DFT results

Formula	Case	Method	Remark	Result
uncovered (010) surface of beta-phase Ga2O3	etch step *OH + *OH → *O + H2O(g) (H2O forming from OH and a neighbouring OH; once the site has reacted with 2 HCl), supercell cross-section 1.37 nm²	r2SCAN+rVV10	the saddle covers only a later part of the step; the surface is metastable, as it has a lower form	out-of-plane dipole change per cell at the transition state (relative to the surface before reaction, positive outwards) 0.24 e Å
(11-20) surface of GaN, otherwise clean	reaction N2H4(g) + H* → N2H3* + H2(g) (exchange with a surface group; the molecule's H atom bonds to the surface group's H atom, and the rest of the molecule stays on the surface) at a surface Ga atom, slab area 1.14 nm² per cell	r2SCAN+rVV10	-	surface-normal dipole of the simulation cell at the TS minus that of the surface before reaction (positive outwards) 0.35 e Å; difference in surface-normal dipole per cell, reacted surface without any gaseous product minus the step's starting surface (positive towards the vacuum) 0.23 e Å
α-cristobalite SiO2(101) surface with 4.9 single silanol groups/nm²	reaction O-SiCl3* + N2H4 → O-SiCl2(NHNH2)* + HCl (co-reactant's ligand exchange; following O-H* + SiCl4 → O-SiCl3* + HCl; the grafted Si is bonded to one O of the surface), slab area 1.63 nm² per cell	r2SCAN+rVV10	-	difference in surface-normal dipole per cell, reacted surface without any gaseous product minus the step's starting surface (positive towards the vacuum) 0.21 e Å
Si0.5Ge0.5(100)-(2×1), with one Cl on each dimer atom	etch step (*Si)GeCl3 + *Si-Cl → *Si-*Si + GeCl4(g), where the two that stay were already bonded before the step (GeCl4 leaving, with a neighbour's Cl; once the site has reacted with 2 HCl), at the Ge that starts bonded to Cl at 2.15, Cl at 2.16, Cl at 2.16 and Si at 2.45 Å, whose 2.45 Å bond breaks, 1.22 nm² cell	r2SCAN+rVV10	includes the strain of a crowded layer; one random arrangement of the alloy; the saddle covers only part of the step	out-of-plane dipole change per cell at the transition state (relative to the surface before reaction, positive outwards) 0.32 e Å; Hirshfeld charge at the saddle point on the Ge atom taking part in the reaction 0.38 e; Hirshfeld charge at the saddle point on the Cl atom taking part in the reaction 0.00 e
H/Si(001)-(2×1) surface	neutral Sb atom on Si's site, slab area 2.36 nm² per cell	r2SCAN+rVV10	-	change in the cell's outward dipole (with Sb in the second atomic layer, from the slab with Sb in the ninth atomic layer) 0.27 e Å; change in the cell's outward dipole (with Sb in the top atomic layer, without that site's H, from the slab with Sb in the ninth atomic layer) 0.04 e Å
bare In0.5Ga0.5As(110)	etch step *AsH2 + *AsH → *As + AsH3(g) (AsH3 forming from AsH2 and a neighbouring AsH; once the site has reacted with 3 HBr), 1.46 nm² cell	r2SCAN+rVV10	the alloy is an ordered stand-in	out-of-plane dipole change per cell at the transition state (relative to the surface before reaction, positive outwards) -0.04 e Å
Si(100)-2×1 with the dangling bond of every dimer atom saturated by one H	etch step (*Si)2(*SiH)Si• + HF(g) → (*Si)2(*SiH)SiF + H(g) (the dangling bond taking F from HF), supercell cross-section 1.18 nm²	r2SCAN+rVV10	-	post-reaction outward dipole of the simulation cell minus that of the pre-reaction surface (any gas-phase product excluded) -0.12 e Å